Simulation summary

Within DFT-HSE06, GaK₃P₂ [Ibam] is found to have a magnetization M of 0.00 μB/atom. Zn2GeO4 [R-3] was studied in DFT-HSE06, where its magnetization M equals 0.00 μB/atom. Co3ZnN [Pm-3m] was studied in DFT-r2SCAN, where its magnetization M equals 0.71 μB/atom. GaIn₂As₃ [I4̄m2] was studied in DFT-r2SCAN, where its magnetization M equals 0.00 μB/atom. Cs₂BaTe₂O₆ [R3̄m] was studied in DFT-r2SCAN, where its magnetization M equals 0.00 μB/atom. Within DFT-r2SCAN, Ga₂Fe₅Si [P4/mmm] is found to have a magnetization M of 1.46 μB/atom. Within DFT-r2SCAN, Hf₂NiN₂ [I4/mmm] is found to have a magnetization M of 0.00 μB/atom. Within r²SCAN+rVV10, TiK₃Se₃ [P2₁/c] (remark: the magnetic order is undecided) is found to have a magnetization M of 0.00 μB/atom. Within r²SCAN+rVV10, RhCr₃N [Pm3̄m] is found to have a magnetization M of 0.00 μB/atom. Th₄GeAs₃ [Pm3̄m] was studied in r²SCAN+rVV10, where its magnetization M equals 0.00 μB/atom. Sn₃Sr₁₄As₁₂ [R3] was studied in DFT-r2SCAN, where its magnetization M equals 0.00 μB/atom. Within DFT-r2SCAN, Ti3Mn [Immm] is found to have a magnetization M of 0.00 μB/atom. AlZnBS₄ [I4̄] was studied in DFT-HSE06, where its magnetization M equals 0.00 μB/atom. Within DFT-r2SCAN, CdGeO₃ [C2/c] is found to have a magnetization M of 0.00 μB/atom. BiYO₃ [R3c] was studied in r²SCAN+rVV10, where its magnetization M equals 0.00 μB/atom. Within DFT-HSE06, SnMgAsP [Cc] is found to have a magnetization M of 0.00 μB/atom. Within DFT-HSE06, tetragonal Al₂S₃ is found to have a magnetization M of 0.00 μB/atom. PtRhCa₆ [P3̄1c] was studied in DFT-r2SCAN, where its magnetization M equals 0.00 μB/atom. Rb2Hg(TeO3)2 [C2/m] was studied in DFT-HSE06, where its magnetization M equals 0.00 μB/atom. Within DFT-r2SCAN, NdScSb [I4/mmm] (remark: 4f moments left out) is found to have a magnetization M of 0.00 μB/atom. Ni5ZrO4(BO3)2 [Pmc21] was studied in r²SCAN+U (remark: the magnetic order is undecided), where its magnetization M equals 0.11 μB/atom. Sn₃Hf₅ [P6₃/mcm] was studied in r²SCAN+rVV10, where its magnetization M equals 0.00 μB/atom. HfTaN [P3m1] was studied in DFT-r2SCAN, where its magnetization M equals 0.00 μB/atom. Sr2SiS4 [P21] was studied in DFT-r2SCAN, where its magnetization M equals 0.00 μB/atom. GaNi₄Y₂Si₃ [P4̄m2] was studied in DFT-r2SCAN, where its magnetization M equals 0.00 μB/atom. Within r²SCAN0, TiBa₃O₅ [I4/mcm] is found to have a magnetization M of 0.00 μB/atom. Hf₄UN₆ [Cmcm] was studied in r²SCAN+rVV10, where its magnetization M equals 0.00 μB/atom. Bi₂Ca₃O [Cmcm] was studied in DFT-HSE06, where its magnetization M equals 0.00 μB/atom. stannite ZnAg₂GeS₄ was studied in r²SCAN+rVV10, where its magnetization M equals 0.00 μB/atom. Within r²SCAN+rVV10, ZnHf₃N [Pm3̄m] is found to have a magnetization M of 0.00 μB/atom. Within DFT-r2SCAN, AlGaSb₂ [I4̄2d] is found to have a magnetization M of 0.00 μB/atom. Nb₂Ba₄O₉ [P6̄2m] was studied in DFT-PBEsol, where its magnetization M equals 0.00 μB/atom.